Calculated properties

We ran rev-vdW-DF2 on Cd substituting for Hg (4-fold site) in HgS (space group Pmn21) (1 in 12) and found that its energy of substitution is -0.92 eV. We ran r²SCAN on ScRh3 (space group Pm-3m) and found that its average DOS within approximately ±0.2 eV of the Fermi level is 0.807 states/eV per atom and its average Fermi velocity is 4.382 10⁵ m/s. When a (101)-oriented Ag2In2Sn surface (space group P4/mbm, tetragonal) (7.6 Å thick) is calculated with HSE06, the computed band-gap energy is 0.00 eV. When a sheet of CeH2P2O6 (space group P-3m1) (1 layer) is calculated with LDA (remark: doubtful: it includes the strain energy of another functional's geometry), the formation enthalpy is -2.26 eV atom⁻¹. We ran SevenNet-l3i5 (machine-learned potential) on a neutral vacant Ca site (VCa) in Ca2Pd3Zn (space group R-3m, rhombohedral) (24-atom host supercell, chemical potentials taken from the elemental phases) and found that its E_form is 1.36 eV. We ran r²SCAN on La substituting for V (12-fold site) in V5Se4 (space group I4/m) (1 in 15) and found that its unit-cell edge length a is 9.486 Å, its unit cell dimension c is 3.334 Å, its average distance from the impurity site to the 12 nearest atoms is 2.823 Å and its volumetric strain based on volume per atom is 4.604 %. When a Cl substitutional (ClSi) (site 1 of 3) in open-framework silicon (Si24) (1-in-60 replacement) is calculated with SevenNet-0 (machine-learned potential), the energy of substitution is -0.29 eV. When a (10-10)-oriented Mn3Cu4Ge2 surface (space group P-62m, hexagonal) (6.0 Å thick) is calculated with HISS (remark: doubtful: it includes the strain energy of another functional's geometry), the surface energy per unit area is 0.98 J/m2. We ran PBEsol on a (10-10)-oriented GaAl5 surface (space group P-3m1, trigonal) (9.9 Å thick) and found that its WF is 4.20 eV. When an atomically thin sheet of Bi2STeI2 (space group Pm, monoclinic) (layer number N = 1) is calculated with r2SCAN+D3(BJ) (remark: doubtful), the valence band maximum below the vacuum level is 6.36 eV. We ran EV93 on BaCaRh2Ge2 (space group P4mm) and found that its average DOS within approximately ±0.4 eV of the Fermi level is 0.511 states/eV per atom. When a neutral Zr-on-Sn antisite (ZrSn) in Zr6MnSn2 (space group P-62m, hexagonal) (27-atom host supercell, chemical potentials taken from the elemental phases) is calculated with r2SCAN+SOC (remark: doubtful: it includes the strain energy of another functional's geometry), the E_form is 1.93 eV. We ran MACE-MPA-0 (machine-learned potential) on Sc2Nb2Fe2SiGe3 (space group Cm, monoclinic) and found that its speed of sound (shear waves, polycrystal) is 3.196 km/s and its Debye temperature ΘD from the average sound velocity is 421.0 K. When a (110)-oriented VTaNbC3 surface (space group I4mm, tetragonal) (6.5 Å thick) is calculated with PBEsol, the WF is 3.70 eV. We ran PBEsol on a (101)-oriented NiCuIn4 surface (space group P4/mmm, tetragonal) (7.1 Å thick) and found that its surface energy per unit area is 0.92 J/m2. When Ca2MgPAs (space group Cmc21) is calculated with WC, the computed band-gap energy is 1.27 eV. When a neutral As vacancy (site 6 of 6) in In6GaPAs6 (space group Imm2) (28-atom cell, from the pure elements) is calculated with HSE06 (remark: doubtful: it includes the strain energy of another functional's geometry), the E_form is 2.69 eV. When Ni substituting for Mn in V3Mn2Fe (space group P4/mmm) (1 in 8) is calculated with r²SCAN (remark: doubtful), the energy of substitution is 0.69 eV. When a Ni dopant on a Zn site (NiZn) (site 3 of 3) in Ca2PdZn4Si3 (space group P-4m2, tetragonal) (1-in-12 replacement) is calculated with PET-OMat-S (machine-learned potential), the energy of substitution is -0.26 eV. We ran HSE06 on the (010) surface of SrMn2F6 (space group C2/m) (8.1 Å film) (remark: not the ground state) and found that its computed band-gap energy is 4.47 eV. When copper(I) telluride (space group Cmcm, orthorhombic) is calculated with r2SCAN+D3(BJ), the formation enthalpy is 0.05 eV atom⁻¹. In the lab, Cu2Te (phase not stated) shows a formation enthalpy of -10 kcal/mol (298 K). We ran PBEsol on a (100)-oriented film of CaZnGa3 (t ≈ 8 Å, outermost Ca atoms replaced with Eu) and found that its mean nearest-neighbour (NN) spacing is 2.673 Å, its vertical height h between the lowest and highest atoms is 6.612 Å and its distance from a substituted site to the nearest host atom in the film is 3.166 Å. We ran r²SCAN on a (110) film of WCu4Al3 (about 8 Å thick, with Ir for the outermost Al) and found that its average DOS within approximately ±0.2 eV of the Fermi level is 0.525 states/eV per atom. When Ni6SnGeSe8 (space group Imm2, orthorhombic) is calculated with HSE12 (remark: doubtful: it includes the strain energy of another functional's geometry), the energy of mixing ΔE_mix (reference states: Ni3GeSe4 and Ni3SnSe4, both in space group Amm2) is 1.023 meV atom⁻¹. When Sn5Se6 (space group C2/m, monoclinic) is calculated with LDA, the average DOS within approximately ±0.4 eV of the Fermi level is 0.414 states/eV per atom. We ran BLYP on V8Ru (space group I4/mmm) (remark: doubtful: it includes the strain energy of another functional's geometry) and found that its formation enthalpy is -0.13 eV atom⁻¹. When Ti3Rh3Pt3CuPd2 (space group P-1, triclinic) is calculated with HSE06, the average DOS within approximately ±0.4 eV of the Fermi level is 0.388 states/eV per atom and the energy of mixing ΔE_mix (reference states: TiRhPtPd and TiRhPtCu, both in space group Pmmm) is -3.286 meV atom⁻¹. We ran rigid-ion Morse (force field) on normal spinel magnesium orthostannate and found that its V/N is 11.6 Å3/atom. When a (10-10)-oriented ZrIrAs surface (space group P-62m, hexagonal) (22.7 Å thick) is calculated with HSE06 (remark: doubtful: it includes the strain energy of another functional's geometry), the surface energy per unit area is 1.84 J/m2. When a (100)-oriented MgZn2Se3 surface (space group I-4m2, tetragonal) (4.0 Å thick) is calculated with HSE03 (remark: doubtful: it includes the strain energy of another functional's geometry), the surface energy per unit area is 0.32 J/m2. We ran AM05 on AgGaTe2 (space group I-42d) and found that its computed largest energy gap near the Fermi level is 0.378 eV and its computed energy separation between the highest filled and lowest empty states is 0.378 eV. In the lab, AgGaTe2 (I-42d) shows a band gap of 1.32 eV (chalcopyrite, 300 K). When a (11-20)-oriented Ge3C surface (space group R-3m, rhombohedral) (5.4 Å thick) is calculated with LDA, the average DOS within approximately ±0.2 eV of the Fermi level is 0.129 states/eV per atom.